{"compound": "Cu₂IrGa", "space_group": "P4/mmm", "method": "r2SCAN", "Ga quadrupolar coupling constant C_Q (absolute value) [MHz]": 29.8, "highest Ga NQR frequency [MHz]": 14.9}
{"compound": "C₆H₆Cl₂HgN₂O", "space_group": "P1̄", "method": "r2SCAN+rVV10", "average Bader charge of Hg [e]": 0.93, "average Bader charge of C [e]": 0.28, "average Bader charge of O [e]": -0.74, "average Bader charge of N [e]": -0.97, "average Bader charge of H [e]": 0.20, "average Bader charge of Cl [e]": -0.56}
{"compound": "C12H8CuN4O2", "space_group": "P21", "method": "r2SCAN+rVV10", "slope of E_g versus pressure [meV/GPa]": -108, "computed band gap volume deformation potential [eV]": 1.48, "computed dE_g^dir/d ln V [eV]": 1.47, "inverse volume compressibility [GPa]": 13.7}
{"compound": "Bi₂Se₂S", "space_group": "R3̄m", "method": "r2SCAN+rVV10 shifted to the HSE06 gap", "computed E_onset − E_g [eV]": 0.46, "direct-transition absorption onset at α = 10 × 10⁴ cm⁻¹ [eV]": 2.04, "linear absorption coefficient (direct transitions, 589 nm) [per μm]": 13, "ideal solar cell efficiency for a 0.5 μm thick absorber with direct absorption only [%]": 19.6}
{"compound": "(NH4)2C8O4F4", "space_group": "C2/m", "method": "r2SCAN+rVV10", "N quadrupolar coupling constant C_Q (absolute value) [MHz]": 0.133, "highest N NQR frequency [MHz]": 0.121, "principal component of the electric field gradient at the fluorine site [×10²¹ V/m²]": 28.6, "EFG asymmetry parameter η at the F site": 0.18}
{"compound": "Th6Mn23-type Y₆Fe₂₃", "space_group": "Fm3̄m", "method": "r2SCAN", "Y 4d PDOS at E_F (states/eV/Y atom)": 0.37, "Fe 3d PDOS at E_F (states/eV/Fe atom)": 0.24}
{"compound": "YRh₂Bi₂", "space_group": "Pmmn", "method": "r2SCAN", "NN Rh–Bi separation [angstrom]": 2.85, "NN Y–Rh separation [angstrom]": 2.86}
{"compound": "BaCd₂SbAs", "space_group": "P3m1", "method": "r2SCAN+rVV10", "solar absorptance of an opaque sample [%]": 61, "visible transmittance T_vis at a film thickness of 10 nm [%]": 29, "hyperbolic window width [eV]": 0.00, "average interband ε₂ between 800 and 2500 nm": 2.3}
{"compound": "Ca2LaBiN", "space_group": "P4/mmm", "method": "r2SCAN+rVV10", "bare conduction-electron plasma energy E_p [eV]": 3.39, "lowest of the three principal unscreened plasma energies [eV]": 3.18, "first (lowest) plasmon energy [eV]": 10.83, "solar absorptance of an opaque sample [%]": 65, "visible transmittance T_vis at a film thickness of 10 nm [%]": 67, "hyperbolic window width [eV]": 0.00}
{"compound": "BaCaMg₂Au₄", "space_group": "R3̄m", "method": "r2SCAN", "Re ε_r at 633 nm wavelength": -7.5, "ε″(633 nm)": 10}
{"compound": "LaYAs2", "space_group": "R-3m", "method": "HSE06", "computed band gap E_g [eV]": 0.00}
{"compound": "Tl₃UNp₂S₆", "space_group": "C2/m", "method": "r2SCAN+rVV10", "energy above the convex hull [meV per atom]": 41, "energy of cohesion [eV/atom]": 4.88, "density ρ [g/cm^3]": 7.75}
{"compound": "Ce2Re2Si2C", "space_group": "C2/m", "method": "r2SCAN", "D(E_F) [per eV per atom]": 0.73}
{"compound": "ZnGeO3", "space_group": "C2/c", "method": "r2SCAN", "ΔH_f [eV/atom]": -1.74}
{"compound": "CoRh2Ga3", "space_group": "P4/mmm", "method": "r2SCAN", "ε_2^inter(3 eV)": 12, "ε_2^inter(5 eV)": 6.1}
{"compound": "Cs2S", "space_group": "Pnma", "method": "r2SCAN+rVV10 shifted to the HSE06 gap", "refractive index along the a axis at 589 nm": 2.06, "refractive index at 589 nm for light polarized along b": 2.05, "n_c(589 nm)": 2.10}